Q: What does r2SCAN give for Sr2TiSnO6 (I4/m, #87)?
A: The conduction-band effective mass is 0.61 mₑ.

Q: What does GFN1-xTB (tight binding) give for Co3NiSi8 (I4/mmm) (+0.75% uniaxial strain along [110])?
A: The V/N is 13.9 Å^3/atom.

Q: What does PET-OMat-S (machine-learned potential) give for Pb4S2SeTe (Cmmm)?
A: The formation energy from the elements is -0.48 eV atom⁻¹.

Task: estimate the r2SCAN result for ScAu2 (P6/mmm) (at 3 GPa).
Answer: electronic density of states near the Fermi level (within about 0.2 eV) 0.700 states/eV per atom and average band velocity magnitude at E_F 4.567 10⁵ m/s